Computed values

silver indium sulfide in No. 12; PBE0; computed E_gap: 2.63 eV; vs lab value: AgInS2 (chalcopyrite, I-42d): band gap = 1.87 eV (direct)
Ta3WMo8(001) surface in No. 71, 9.5 Å film; BLYP; computed E_gap: 0.00 eV
Mg2LaPd2(100) surface in No. 139, 4.1 Å film; HSE06 hybrid DFT; computed E_gap: 0.00 eV
CoCu2Al2 in I4mm, (110) surface, 6.3 Å film; PBEsol+DMFT; computed E_gap: 0.00 eV
CsKPdH6 in F-43m; HSE06 hybrid DFT; computed E_gap: 4.48 eV
Ga3BN3P(11-20) surface in No. 156, 4.8 Å film; DFT (PBEsol); computed E_gap: 1.09 eV
Mn3Ni in No. 139; DFT-LDA (remark: doubtful); computed E_gap: 0.00 eV
KAg2VO4(100) surface in No. 121, 11.6 Å film; DFT-LDA; computed E_gap: 1.10 eV
Pt4In(100) surface in No. 87, 6.3 Å film; r2SCAN meta-GGA; computed E_gap: 0.00 eV
Co2Pt4CuAl(010) surface in No. 8, 6.8 Å film; HSE06 hybrid DFT; computed E_gap: 0.00 eV
BeZnTe2(11-20) surface in No. 156, 6.2 Å film; DFT (PBEsol); computed E_gap: 1.67 eV
TiW3(010) surface in No. 71, 6.6 Å film; DFT (PBEsol); computed E_gap: 0.00 eV
full-Heusler MgPd2Sb(110) surface, 9.1 Å film; HSE03+SOC; computed E_gap: 0.00 eV
Sc5AsSe4 in No. 71; HSE06 hybrid DFT; computed E_gap: 0.00 eV
ZrCoNiZn(110) surface in No. 216, 4.2 Å film; HSE06 hybrid DFT; computed E_gap: 0.00 eV
YSc2Te4, slab model of the (001) surface, about 13 Å thick (on the ordered crystal's own axes), with Se for the outermost Te; HSE12s; computed E_gap: 0.00 eV